Calculated properties

* MnFeSi5 (space group Pm, #6): DFT-r2SCAN formation energy from the elements -0.15 eV per atom
* CuHfO3 (space group P-1, #2): DFT-r2SCAN formation energy from the elements -2.53 eV per atom
* CaCO3 (space group C222_1, #20), (010) surface plane: DFT-r2SCAN (remark: perhaps lowered by a distortion) γ_surf 0.31 J m⁻²; vs experiment: CaCO3 (R-3c): surface energy 0.23 J/m² (experimental)
* MgCO3·5H2O (space group P-1): r²SCAN+rVV10 bulk modulus K 26 GPa
* ZnMo2O5 (space group Immm, #71): DFT-r2SCAN maximum atomic magnetic moment μ_max 0.41 μ_B, μ_0M 0.00 T, magnitude of the spin polarisation P at the Fermi energy 0.00 %, FM stabilisation energy against the most favourable competing order -30 meV per magnetic atom
* AlSi3 (space group I-42d, #122): DFT-r2SCAN net spin moment 0.00 μB/atom
* Ti8OsCu2Te (space group Pmmm): HSE06+D3 volume per atom 15.3 Å³ per atom
* FeInIrS5 (space group Cc): r²SCAN+rVV10 volume per atom 16.8 Å³ per atom
* Hg2Ti4N3 (space group R-3m): DFT-r2SCAN ρ 9.17 g/cm^3, cohesive energy per atom 5.14 eV per atom, DOS at the Fermi level 0.434 per eV per atom
* OsTe2 (space group Pa-3): DFT-HSE06 bulk modulus calculated with the HSE06 hybrid functional 148 GPa, elastic shear modulus μ at the HSE06 level 104 GPa, elastic modulus E at the HSE06 level 253 GPa
* LaYCo2Ru2 (space group P-4m2), (103) surface: DFT-PBEsol γ_surf 1.72 J m⁻²
* VSbF8 (space group P2_1, #4): r²SCAN+rVV10 maximum atomic magnetic moment μ_max 0.74 μ_B, μ_0M 0.00 T, FM stabilisation energy against the most favourable competing order -7 meV per magnetic atom
* BaMn2N2 (space group I4/mmm, #139): DFT-HSE06 calculated band gap 1.31 eV
* KSbTeSe (space group Pbcm, #57): vdW-DF-cx formation energy from the elements -0.57 eV per atom
* V9Cr3Ni4 (space group P4_2/mmc, #131): PBEsol+DMFT at 600 K with a fixed double counting, paramagnetic DMFT spectral gap in the paramagnetic state 0.0 eV, m*/m_DFT from DMFT 1.50, Sommerfeld constant per formula unit calculated within DMFT 116.8 mJ/(mol K²), highest DMFT-calculated instantaneous local moment along the quantization axis 2.20 μ_B, max. long-lived local moment m_z (DMFT, PM phase) 0.84 μ_B
* MoRu7 (space group P-6m2): r²SCAN with the coupling to phonons electronic specific heat coefficient γ calculated with r2SCAN 24.42 mJ/(mol K²)